Computed values

Within SevenNet-0 (machine-learned potential), S_O in La2Cd2PSbO2 in #99 (substitution level 1/8) is found to have an energy of substitution of 3.41 eV.

Ba2CaMg3 in P4/mmm was studied in r2SCAN+SOC, where its N(E) within ~0.4 eV of EF equals 0.898 states/eV per atom.

A (10-10)-oriented surface of Y3PdIn2Al3 in #189 (t_film = 18.5 Å) was studied in r2SCAN, where its mean NN distance equals 2.812 Å, its slab thickness d between the centres of the outermost atoms equals 17.17 Å and its minimum atomic pair distance r_min equals 2.674 Å.

Ta_Te^× in ZrTaSe2Te2 in #164 (supercell of 24 atoms) was studied in rVV10, where its N(E) within ~0.4 eV of EF equals 0.485 states/eV per atom.

InSbS4 in P2/m was studied in r2SCAN+rVV10, where its harmonic average of the effective mass of holes over crystal directions equals 0.763 m_0.

K3InBr4 in #139 was studied in LDA, where its CBM effective mass equals 0.45 m_0.

Within MACE-MPA-0 (machine-learned potential), Sc6Au5Ga in #65 is found to have a formation energy of -0.78 eV atom⁻¹.

A (100)-oriented surface of La3PdGe3 in #44 (t_film = 10.6 Å) was studied in HSE06, where its N(E) within ~0.2 eV of EF equals 0.497 states/eV per atom.

Within PET-MAD-S 1.6 (machine-learned potential), NaMg2AlSe4 in #121 is found to have a formation energy of -1.34 eV atom⁻¹.

Zr6SnBi2 in #189 was studied in r2SCAN, where its a-axis length equals 7.765 Å, its c-axis lattice parameter equals 4.087 Å, its crystal density equals 8.435 g/cm³, its mean NN distance equals 2.950 Å and its minimum atomic pair distance r_min equals 2.823 Å.

Within HSE06, a (101)-oriented film of Ru2PtAl3 (thickness ≈ 11 Å, indexed as {310} in the underlying cubic cell, Ge substituted for the outermost Al) is found to have a N(E) within ~0.2 eV of EF of 0.275 states/eV per atom.

Within PET-OMat-S (machine-learned potential), NiCu8 in #139 is found to have a bulk modulus B of 151 GPa.

Within vdW-DF-cx, V_In^× in ordered In0.8Ga0.2As in #82 (supercell of 40 atoms) is found to have a computed energy gap between occupied and unoccupied states of 0.000 eV.

Within SevenNet-l3i5 (machine-learned potential), TaSi2C3 in #36 is found to have a formation energy of -0.10 eV atom⁻¹.

Within PBEsol, a (0001)-oriented surface of CrAl3 in #194 (t_film = 4.5 Å) is found to have a mean NN distance of 2.643 Å, a slab thickness d between the centres of the outermost atoms of 2.517 Å and a minimum atomic pair distance r_min of 2.643 Å.

A (001)-oriented surface of Nb6Mo5Pt in #71 (t_film = 20.3 Å) was studied in r2SCAN+D3(BJ), where its N(E) within ~0.2 eV of EF equals 0.640 states/eV per atom.

Y3RhPd2Ga3 in #189 was studied in rVV10, where its computed E_gap equals 0.00 eV.

Within PBEsol+U, a substitutional vanadium impurity at the Mn site in TiMnO4 in #119 (substitution level 1/5) is found to have a net spin magnetisation per cell of 13 μB and a largest on-site spin moment of 3.281 μB.

Within HSE06, Si_P (site 2 of 3) in Ga4NP3 in #160 (substitution level 1/12) (remark: doubtful: it includes the strain energy of another functional's geometry) is found to have an energy of substitution of 2.16 eV.

The (11-20) surface of In2CoNiSb2 in R3m (6.5 Å film) was studied in r2SCAN, where its computed E_gap equals 0.00 eV.

Within r2SCAN, Mg3RuPd2InGe2 in #38 is found to have a N(E) within ~0.4 eV of EF of 0.384 states/eV per atom, a GH of 38.71 GPa, an isotropic Young's modulus in the Voigt–Reuss–Hill (VRH) scheme of 103.5 GPa, a mixing energy relative to Mg3RuPd2Ge3 and Mg3RuPd2In3 in the P-62m structure of -5.162 meV atom⁻¹, a VRH Poisson's ratio of 0.336 and a longitudinal sound speed in the polycrystalline material of 4.705 km s⁻¹.

Within PBEsol, a (100)-oriented surface of Ga4GeSb2Te in #121 (t_film = 6.0 Å) is found to have an electron affinity (EA) of 4.50 eV.

Within LDA, Mn5Si3-type Zr5Si3 is found to have a N(E) within ~0.4 eV of EF of 0.547 states/eV per atom.

Within r2SCAN+SOC, Pt_Pd (site 1 of 3) in Mg2Pd8Zn in #123 (substitution level 1/32) (remark: doubtful: it includes the strain energy of another functional's geometry) is found to have an energy of substitution of -0.16 eV.

Within r2SCAN, V_Co^× in W2Ru5Co in #38 (pure-element reservoirs, 32-atom supercell) is found to have a defect formation energy of 2.33 eV.

Within r2SCAN, CuFeSe2 in P-42m is found to have an a-axis length of 5.530 Å and a c-axis lattice parameter of 5.450 Å.

Within HSE06, Pd_Rh (9-fold site) in YRh4Ga6 in #187 (substitution level 1/12) is found to have a N(E) within ~0.4 eV of EF of 0.300 states/eV per atom.

Within PBEsol, V_Mo^× (next to 3 Se and 3 Te) in a sheet of ZrMo2Se4Te2 (pure-element reservoirs, 27-atom supercell) is found to have a defect formation energy of 3.20 eV.

Within MVS, a (100)-oriented surface of RhPt8Pd2 in #12 (t_film = 20.3 Å) is found to have a N(E) within ~0.2 eV of EF of 1.614 states/eV per atom.

A (010)-oriented surface of Eu2CN2Cl2 in #12 (t_film = 10.3 Å) was studied in r2SCAN, where its electron affinity (EA) equals 1.51 eV.

Within rVV10, Si_Sb in MnRhSb in #216 (substitution level 1/8) is found to have a N(E) within ~0.4 eV of EF of 0.669 states/eV per atom, a spin polarisation near the Fermi level of 13.57 %, a net spin magnetisation per cell of 25.25 μB and a largest on-site spin moment of 3.685 μB.

Within r2SCAN, a (110)-oriented surface of Zr4VN4 in #87 (t_film = 9.8 Å) is found to have a N(E) within ~0.2 eV of EF of 0.404 states/eV per atom.